First-principles data

In-Ga-Zn oxide (amorphous, 2:1:2 metal atomic ratio), O atom (neighbours In at 2.10 Å (which has 6 O), Zn at 2.17 Å (5 O), In at 2.29 Å (5 O), In at 2.35 Å (4 O); 2.88 Å from the defect) at an O vacancy (charge +1; the missing O was bonded to 2 In and 2 Zn; nearest metals In at 2.3 Å, In at 2.3 Å, Zn at 2.7 Å, Zn at 3.1 Å and In at 3.7 Å) / r²SCAN (remark: not checked against measurements; a learned potential made the glass; it may ionize in a larger cell; this form is never the stable one in HSE06) / isotropic component of the ¹⁷O hyperfine tensor -73.0 MHz / principal ¹⁷O hyperfine coupling constant of smallest magnitude -65.0 MHz / intermediate-magnitude ¹⁷O A-tensor principal component -66.0 MHz / principal ¹⁷O HFCC (largest in magnitude) -89.0 MHz
InGaZnO4 in the amorphous state, O atom (neighbours Ga at 1.97 Å (which has 4 O), Zn at 2.04 Å (4 O), Zn at 2.09 Å (4 O), In at 2.17 Å (4 O); 3.3 Å from the defect) at an O vacancy holding one H (charge 0; as H on metal; the missing O was bonded to 2 In, 1 Ga and 1 Zn; nearest metals Ga at 2.1 Å, In at 2.2 Å, Zn at 2.3 Å, In at 2.3 Å and Zn at 3.3 Å) / r²SCAN (remark: not checked against measurements; a learned potential made the glass; the structure isn't a minimum in HSE06; it may ionize in a larger cell; this form is never the stable one in HSE06) / isotropic component of the ¹⁷O hyperfine tensor -52.9 MHz / principal ¹⁷O hyperfine coupling constant of smallest magnitude -44.0 MHz / intermediate-magnitude ¹⁷O A-tensor principal component -44.1 MHz / principal ¹⁷O HFCC (largest in magnitude) -70.5 MHz
amorphous InGaO_x (In/Ga = 1/5), O atom (neighbours Ga at 1.89 Å (which has 4 O), Ga at 1.89 Å (4 O), Ga at 1.94 Å (3 O); 3.2 Å from the defect) at an O vacancy holding one H (charge 0; as H on metal; the missing O was bonded to 1 In and 2 Ga; nearest metals Ga at 1.8 Å, Ga at 2.0 Å, In at 2.1 Å, Ga at 3.6 Å and Ga at 3.6 Å) / LAK on r2SCAN geometries (remark: not checked against measurements; a learned potential made the glass; it may ionize in a larger cell; this form is never the stable one in HSE06) / isotropic component of the ¹⁷O hyperfine tensor -91.0 MHz / principal ¹⁷O hyperfine coupling constant of smallest magnitude -83.0 MHz / intermediate-magnitude ¹⁷O A-tensor principal component -84.0 MHz / principal ¹⁷O HFCC (largest in magnitude) -105 MHz
Ga2O3 in the amorphous state, O atom (neighbours Ga at 1.85 Å (which has 4 O), Ga at 1.88 Å (5 O), Ga at 2.12 Å (6 O); 2.18 Å from the defect) at an O vacancy (charge +1; the missing O was bonded to 4 Ga; nearest metals Ga at 1.7 Å, Ga at 2.1 Å, Ga at 2.2 Å, Ga at 2.3 Å and Ga at 3.3 Å) / LAK on r2SCAN geometries (remark: not checked against measurements; a learned potential made the glass; this form is never the stable one in HSE06) / isotropic component of the ¹⁷O hyperfine tensor -74.6 MHz / principal ¹⁷O hyperfine coupling constant of smallest magnitude -62.2 MHz / intermediate-magnitude ¹⁷O A-tensor principal component -62.9 MHz / principal ¹⁷O HFCC (largest in magnitude) -98.6 MHz